First-principles data

r2SCAN+rVV10 gives AuSn2Bi (space group Cmcm) a 5d orbital population per Au atom (occupied states) of 9.6, a band center ε_5d − E_F of occupied Au states of -5.27 eV, a 5s orbital population per Sn atom (occupied states) of 1.6, a band center ε_5s − E_F of occupied Sn states of -7.09 eV, a 5p orbital population per Sn atom (occupied states) of 2.5 and a band center ε_5p − E_F of occupied Sn states of -3.46 eV. r2SCAN predicts that TaRuIrGa (space group I-4m2) has a 4s orbital population per Ga atom (occupied states) of 1.1, a band center ε_4s − E_F of occupied Ga states of -7.99 eV, a 4p orbital population per Ga atom (occupied states) of 2.4 and a band center ε_4p − E_F of occupied Ga states of -4.43 eV. r2SCAN+rVV10 predicts that C15H13NO5 (space group P1) has a 2p orbital population per N atom (occupied states) of 1.9 and an occupied N 2p band centre relative to the VBM of -7.90 eV. r2SCAN gives Tb2Ni2Zn (space group Immm) a 5d orbital population per Tb atom (occupied states) of 2.4, a band center ε_5d − E_F of occupied Tb states of -2.24 eV, a 3d orbital population per Ni atom (occupied states) of 8.9, a band center ε_3d − E_F of occupied Ni states of -2.02 eV, a 3d orbital population per Zn atom (occupied states) of 9.9 and a band center ε_3d − E_F of occupied Zn states of -7.33 eV. r2SCAN predicts that CeFeH5 (space group Immm) has a 1s orbital population per H atom (occupied states) of 1.1 and a band center ε_1s − E_F of occupied H states of -4.65 eV. r2SCAN gives Co3Ir2 (space group C2/m) a 3d orbital population per Co atom (occupied states) of 7.7, a band center ε_3d − E_F of occupied Co states of -2.92 eV, a 5d orbital population per Ir atom (occupied states) of 8.0 and a band center ε_5d − E_F of occupied Ir states of -3.64 eV. r2SCAN gives ThMg3Rh4 (space group R-3m) a 6d orbital population per Th atom (occupied states) of 3.0, a band center ε_6d − E_F of occupied Th states of -3.29 eV, a 5f orbital population per Th atom (occupied states) of 0.8, a band center ε_5f − E_F of occupied Th states of -2.29 eV, a 4d orbital population per Rh atom (occupied states) of 8.6 and a band center ε_4d − E_F of occupied Rh states of -2.35 eV. r2SCAN gives Ba2Pd6AgSb (space group C2/m) a 5s orbital population per Sb atom (occupied states) of 1.6, a band center ε_5s − E_F of occupied Sb states of -10.15 eV, a 5p orbital population per Sb atom (occupied states) of 3.5 and a band center ε_5p − E_F of occupied Sb states of -3.67 eV. r2SCAN predicts that Sc2Pd4InSn (space group R-3m) has a 3d orbital population per Sc atom (occupied states) of 1.7, a band center ε_3d − E_F of occupied Sc states of -2.61 eV, a 4d orbital population per Pd atom (occupied states) of 9.3, a band center ε_4d − E_F of occupied Pd states of -3.47 eV, a 5s orbital population per In atom (occupied states) of 1.2 and a band center ε_5s − E_F of occupied In states of -6.38 eV. r2SCAN predicts that Ca3Zn4Ge4 (space group Immm) has a 3d orbital population per Zn atom (occupied states) of 10, a band center ε_3d − E_F of occupied Zn states of -8.08 eV, a 4s orbital population per Ge atom (occupied states) of 1.7, a band center ε_4s − E_F of occupied Ge states of -8.98 eV, a 4p orbital population per Ge atom (occupied states) of 4.0 and a band center ε_4p − E_F of occupied Ge states of -2.94 eV. r2SCAN+rVV10 gives CaLa2YSb4 (space group P2/m) a 5d orbital population per La atom (occupied states) of 2.0, a 4f orbital population per La atom (occupied states) of 0.2, a band center ε_4f − E_F of occupied La states of -0.74 eV, a 4d orbital population per Y atom (occupied states) of 1.9, a 5s orbital population per Sb atom (occupied states) of 1.6 and a band center ε_5s − E_F of occupied Sb states of -8.14 eV. r2SCAN predicts that Ti5NiSb3 (space group P63/mcm) has a 5p orbital population per Sb atom (occupied states) of 3.7 and a band center ε_5p − E_F of occupied Sb states of -3.96 eV. r2SCAN+rVV10 gives Hg3GeTe2F6 (space group P-3m1) a 5d orbital population per Hg atom (occupied states) of 9.9, an occupied Hg 5d band centre relative to the VBM of -5.47 eV, a 4s orbital population per Ge atom (occupied states) of 0.5, an occupied Ge 4s band centre relative to the VBM of -7.41 eV, a 4p orbital population per Ge atom (occupied states) of 0.7 and an occupied Ge 4p band centre relative to the VBM of -4.36 eV. r2SCAN gives Y5AuGa4 (space group P4/mmm) a 4p orbital population per Ga atom (occupied states) of 2.2 and a band center ε_4p − E_F of occupied Ga states of -2.19 eV. r2SCAN+U gives RbPb2MoF8 (space group P2/m) a 4d orbital population per Mo atom (occupied states) of 3.8, an occupied Mo 4d band centre relative to the VBM of -2.21 eV, a 2p orbital population per F atom (occupied states) of 5.6 and an occupied F 2p band centre relative to the VBM of -3.78 eV. r2SCAN+rVV10 gives Rb3ScAs2 (space group Ibam) a 4p orbital population per Rb atom (occupied states) of 6.0, an occupied Rb 4p band centre relative to the VBM of -12.21 eV, a 3d orbital population per Sc atom (occupied states) of 1.7, a 4s orbital population per As atom (occupied states) of 1.7, an occupied As 4s band centre relative to the VBM of -9.22 eV and a 4p orbital population per As atom (occupied states) of 4.5.